DFT results

Within MACE-MPA-0 (machine-learned potential), Ti8V3CrIr4 (space group Pm-3m) is found to have a polycrystalline shear wave velocity of 2.986 km s⁻¹ and a θD from the mean sound velocity of 406.4 K.
monoclinic Mg4ZnCdO6 (space group #5) was studied in MACE-MPA-0 (machine-learned potential), where its polycrystalline shear wave velocity equals 4.032 km s⁻¹ and its θD from the mean sound velocity equals 611.2 K.
Within PET-MAD-S 1.6 (machine-learned potential), monoclinic K2MgZrSe3S (space group #6) is found to have a polycrystalline shear wave velocity of 2.674 km s⁻¹ and a θD from the mean sound velocity of 300.6 K.
Within MACE-MPA-0 (machine-learned potential), Ba2Pb2Ta3NbO12 (space group I4mm) is found to have a polycrystalline shear wave velocity of 2.635 km s⁻¹ and a θD from the mean sound velocity of 364.9 K.
Within DFT (r2SCAN), tetragonal Fe13Ir3 (space group #123) is found to have a polycrystalline shear wave velocity of 2.931 km s⁻¹ and a θD from the mean sound velocity of 420.6 K.
Within MACE-MPA-0 (machine-learned potential), SrCaU2O8 (space group P2/m) is found to have a polycrystalline shear wave velocity of 2.688 km s⁻¹ and a θD from the mean sound velocity of 375.7 K.